DFT results

Task: estimate the ωB97M-V//PBE0-D3(BJ) result for the gas-phase reaction Sb(NMe2)3 + HF → SbF(NMe2)2 + HNMe2 (remark: not checked against measurements; the reactants first form a complex; the barrier from the reactants' complex may be much higher).
Answer: activation enthalpy at 298 K (one step, from separated reactants) -41.7 kJ/mol, Gibbs energy of activation at 298 K and 1 bar (one step, from separated reactants) 2 kJ/mol, Gibbs energy of activation at 500 K and 1 bar (one step, from separated reactants) 32 kJ/mol and Gibbs energy of activation at 700 K and 1 bar (one step, from separated reactants) 62 kJ/mol

Q: What does r2SCAN-D4//ωB97X-D3(BJ) give for WF6 + H2O2 → W(OOH)F5 + HF (gas-phase protonolysis) (remark: the same calculation in ωB97M-V missed its lab check on activation energies)?
A: The activation enthalpy at 298 K (from separated reactants, singlet path) is 57.9 kJ/mol.

Q: What does r2SCAN-D4//PBE0-D3(BJ) give for the gas-phase reaction GeH3(NiPr2) → GeH3(NHiPr) + propene (remark: not checked against measurements)?
A: The activation enthalpy at 298 K (one step) is 251.4 kJ/mol.

Task: estimate the ωB97M-V//PBE0-D3(BJ) result for the gas-phase reaction Mo(NEtMe)6 + NH3 → Mo(NH2)(NEtMe)5 + HNEtMe (remark: not checked against measurements; the barrier from the reactants' complex may be much higher).
Answer: activation enthalpy at 298 K (one step, from separated reactants) 256.7 kJ/mol, Gibbs energy of activation at 298 K and 1 bar (one step, from separated reactants) 314 kJ/mol, Gibbs energy of activation at 500 K and 1 bar (one step, from separated reactants) 352 kJ/mol and Gibbs energy of activation at 700 K and 1 bar (one step, from separated reactants) 388 kJ/mol

Task: estimate the r2SCAN-D4//ωB97X-D3(BJ) result for the gas-phase reaction Ru(tmm)(CO)2 + SiH3NHSiH3 → RuH(N(SiH3)2)(tmm)(CO)2 (second reactant: a molecular model of an imide bridge; surface modeled: silicon nitride; tmm: trimethylenemethane) (remark: not checked against measurements).
Answer: activation enthalpy at 298 K (from separated reactants, triplet path) 185.3 kJ/mol

Task: estimate the ωB97M(2)//PBE0-D3(BJ) result for the gas-phase reaction HfCp2Cl2 + H2O → HfCp2Cl(OH) + HCl (remark: not checked against measurements; the saddle lies below the separated products; the barrier from the reactants' complex may be much higher).
Answer: activation enthalpy at 298 K (one step, from separated reactants) 30.1 kJ/mol

Task: estimate the r2SCAN-D4//ωB97X-D3(BJ) result for the vapor-phase ligand metathesis of HfI4 with Si2H6 giving HfHI3 and SiH3SiH2I (remark: not checked against measurements; the saddle lies below the separated products).
Answer: activation enthalpy at 298 K (from separated reactants, singlet path) 95.5 kJ/mol

Q: What does rev-vdW-DF2//PBE0-D3(BJ) give for the gas-phase reaction Zr(CH3)2Cp2 → Zr(CH2)Cp2 + CH4 (remark: the same calculation in ωB97M-V missed its lab check on main-group barriers; the saddle lies below the separated products)?
A: The activation enthalpy at 298 K (one step) is 136.8 kJ/mol.

Task: estimate the PBE0-D3(BJ)//ωB97X-D3(BJ) result for the gas-phase oxidative addition MoCp2 + NH3 → MoH(NH2)Cp2 (remark: the same calculation in ωB97M-V missed its lab check on activation energies).
Answer: activation enthalpy at 298 K (from separated reactants, singlet path) 62.5 kJ/mol

Task: estimate the PW6B95-D3(BJ)//ωB97X-D3(BJ) result for the gas-phase reaction CH3CH2OH + cyclo[OSiH2OSiH2OSiH2OSiH2] → CH3CH2OSiH2OSiH2OSiH2OSiH2OH (second reactant: a molecular model of a siloxane ring of four Si; surface modeled: silica) (remark: not checked against measurements).
Answer: activation enthalpy at 298 K (from separated reactants, singlet path) 88.4 kJ/mol

Q: What does ωB97M(2)//PBE0-D3(BJ) give for the gas-phase reaction Ti(OMe)4 + NH3 → Ti(NH2)(OMe)3 + MeOH (remark: not checked against measurements; the saddle lies below the separated products; the barrier from the reactants' complex may be much higher)?
A: The activation enthalpy at 298 K (one step, from separated reactants) is 51.0 kJ/mol.

Task: estimate the ωB97M-V//PBE0-D3(BJ) result for the gas-phase reaction AlH2(CH3) → AlH + CH4 (remark: this method missed its lab check on main-group barriers).
Answer: activation enthalpy at 298 K (one step) 312.1 kJ/mol

Task: estimate the r2SCAN-D4//PBE0-D3(BJ) result for the gas-phase reaction SeEt2 → SeHEt + C2H4 (remark: not checked against measurements).
Answer: activation enthalpy at 298 K (one step) 227.9 kJ/mol

Q: What does r2SCAN-D4//ωB97X-D3(BJ) give for the gas-phase abstraction Ru(PhEt)(chd) + OH → Ru(cyclo[C(CH2CH2)CHCHCHCHCH])(chd) + H2O (PhEt: ethylbenzene, chd: 1,3-cyclohexadiene) (remark: the same calculation in ωB97M-V missed its lab check on activation energies)?
A: The activation enthalpy at 298 K (from separated reactants, doublet path) is -33.1 kJ/mol.

Q: What does ωB97M-V//PBE0-D3(BJ) give for the gas-phase reaction PH2(NEt2) → PH2(NHEt) + C2H4 (remark: not checked against measurements)?
A: The activation enthalpy at 298 K (one step) is 285.3 kJ/mol, the Gibbs energy of activation at 298 K and 1 bar (one step) is 286 kJ/mol, the Gibbs energy of activation at 500 K and 1 bar (one step) is 286 kJ/mol and the Gibbs energy of activation at 700 K and 1 bar (one step) is 285 kJ/mol.

Q: What does PW6B95-D3(BJ)//ωB97X-D3(BJ) give for the gas-phase addition OsO4 + Si2H6 → OsO2(SiH3O)2 (remark: not checked against measurements)?
A: The activation enthalpy at 298 K (from separated reactants, singlet path) is 53.3 kJ/mol.